Task: estimate the r2SCAN+rVV10 with PBEsol's Born charges and ε∞ result for LaLuO3 (space group Pnma).
Answer: ε(0) (at 0 K) 29.1

Task: estimate the scalar-relativistic CCSD(T) result for a neutral Tc atom interacting with a neutral Pd atom in vacuum (lowest electronic state found, head-on collision, vs. center-of-mass energy) (remark: not checked against measurements; less sure, as one determinant describes the pair poorly).
Answer: classical turning point at 1 eV 1.874 angstrom, classical turning point at 3 eV 1.786 angstrom and classical turning point at 10 eV 1.603 angstrom

Task: estimate the HSE06 hybrid DFT result for an indium atom occupying a cerium lattice site in ceria (CeO₂).
Answer: nearest-neighbour In–O distance, charge state +2 2.12 angstrom, off-center distance of the In dopant, charge state +2 0.46 angstrom, nearest-neighbour In–O distance, charge state +1 2.11 angstrom, off-center distance of the In dopant, charge state +1 0.37 angstrom, nearest-neighbour In–O distance, charge state -1 2.35 angstrom and off-center distance of the In dopant, charge state -1 0.00 angstrom

Task: estimate the ωB97X-D3(BJ) result for gaseous MnMe (name: methylmanganese) (remark: a ground state's spin is unsure).
Answer: r(Mn-C) 2.120 angstrom

Task: estimate the r2SCAN meta-GGA result for a single-layer SnS sheet with the SnS-type lattice (in a form with no polar shift, on its own relaxed lattice) (remark: not checked against measurements).
Answer: energy relative to the polar phase 72.24 meV per 4-atom cell

Task: estimate the r2SCAN + T-matrix and Boltzmann transport result for a strontium atom occupying a gallium lattice site in GaAs (off-centre Sr configuration, q = -1, n_def = 1 × 10^20 cm^-3, phonon–electron scattering omitted) (remark: this method missed its lab check on dopants that give free carriers; the defect's scattering is probably a little low; rough, as an atom is too loosely held to be harmonic).
Answer: phonon thermal conductivity kph at 300 K for a Casimir length of 20 nm 5.04 W/m·K, phonon thermal conductivity kph at 300 K for a Casimir length of 100 nm 8.72 W/m·K and phonon thermal conductivity kph at 300 K for a Casimir length of 1000 nm 12.2 W/m·K

Q: What does DD-PBE0 on HSE06 geometries give for a fluorine–oxygen defect pair (Fᵢ–O_N) in GaN (charge +1, spin 1/2, about C1 symmetry, nucleus: N with 3 Ga at 1.89 to 1.95 Å, with the most spin) (remark: this charge is never the stable one)?
A: The ¹⁴N isotropic hyperfine coupling constant is 29.7 MHz, the ¹⁴N dipolar HFCC A_dip (A∥ = A_iso + 2A_dip) is 38.6 MHz, the ¹⁴N nuclear quadrupole coupling constant is 4.01 MHz and the atomic spin population (Voronoi partitioning) is 0.798 electrons.

Task: estimate the r2SCAN meta-GGA result for tin-doped InP (F-43m) with a dopant concentration of 6.1×10²⁰ atoms/cm³ (3.12% of the indium replaced) (neutral dopants in a periodic supercell, undoped r2SCAN+rVV10 lattice parameters) (remark: not checked against measurements; rough, as the carriers share unlike valleys).
Answer: average relative change in lattice parameter for an unconstrained cell 0.175 %, linear lattice strain per unit dopant concentration 2.86 Å³ and calculated strain-induced band-gap shift (dopant lattice strain only) -0.031 eV

Task: estimate the DD-PBE0 on HSE06 geometries result for a nitrogen antisite on the silicon site in β-Si₃N₄ (net charge +2, electron spin 1/2, roughly Cs local symmetry).
Answer: spin population summed over all N atoms 0.98 electrons and spin population summed over all Si atoms 0.02 electrons

Task: estimate the PBEsol + non-self-consistent spin-orbit coupling on rescaled r2SCAN geometries result for a freestanding (101̄0) thin film (t = 0.37 nm) of NbSi₂ (space group No. 180) (atomic layers: 5, termination: Si on both faces, as-cut spacing to next Si layer: 0.66 Å, temperature: 300 K, transport direction: [12̄10]) (remark: not checked against measurements).
Answer: G_ball/W 3.19 G₀/nm, G_ballistic/A 0.671 ×10¹⁵ S/m², Sharvin conductance per unit area relative to the bulk value 1.86 and conductivity relative to bulk at the same constant relaxation time 2.45

Q: What does r2SCAN+rVV10 give for H-terminated Si(111) (one H per top Si atom) with 1.7 HF per nm² adsorbed (lateral cell area of 1.15 nm²) (remark: a rebuilt layer, which a real surface needn't reach; this method missed its lab check on level shifts)?
A: The ΔE_vac vs. the unmodified surface (referenced to the potential deep in the slab) is 0.26 eV.

Task: estimate the DFT (PBEsol) result for randomly placed O atoms on N sites in TiN (space group Fm-3m) (2.9 per 100 lattice sites, or 6% of the N sites).
Answer: shortest O–O distance 2.92 angstrom, minimum interatomic distance r_min for O-N pairs 2.94 angstrom, minimum interatomic distance r_min for O-Ti pairs 2.11 angstrom, shortest N–N distance 2.94 angstrom, minimum interatomic distance r_min for N-Ti pairs 2.01 angstrom and shortest Ti–Ti distance 2.85 angstrom

Q: What does CCSD(T)//ωB97X-D3(BJ) give for gaseous SbH2Me (name: dihydrido(methyl)antimony) (remark: not checked against measurements)?
A: The VIE is 9.19 eV and the adiabatic ionization potential is 8.67 eV.

Q: What does LC-ωPBE-D3(BJ)/SMD//B3LYP-D4 with no outer waters give for the aqueous equilibrium [Cr(H2O)6]³⁺ + C2H4O7P2⁴⁻ ⇌ [Cr(C2H4O7P2)(H2O)4]⁻ + 2 H2O (ligand, in any protonation state: 1-hydroxyethane-1,1-diphosphonate) (remark: the same calculation in ωB97M-V/SMD missed its lab check; the method's mean absolute error on like measurements is 8.8 log units)?
A: The log10 K_assoc at T = 25 °C is 52.6.

Q: What does HSE06 on r2SCAN geometries give for an O atom (bonded to 2 In and 1 Ga at 1.87 to 2.16 Å) in amorphous indium gallium zinc oxide with an atomic ratio of In:Ga:Zn = 4:2:3 (non-defective cell, melt-quench realization 6) (remark: such values missed their lab check; a learned potential made the glass)?
A: The ¹⁷O QCC (C_Q) is 4.80 MHz.

Q: What does detailed balance with unit sticking on optB88-vdW//rev-vdW-DF2 give for CH₃CH₂CH₂CH₃ adsorbed on the Al/Sc-terminated Al₃Sc(111) surface (remark: the same calculation in rev-vdW-DF2 missed its lab check on binding energies)?
A: The lg(k_des/s⁻¹) at T = 200 °C is 10.8, the lg(k_des/s⁻¹) at T = 300 °C is 11.6 and the lg(k_des/s⁻¹) at T = 400 °C is 12.1.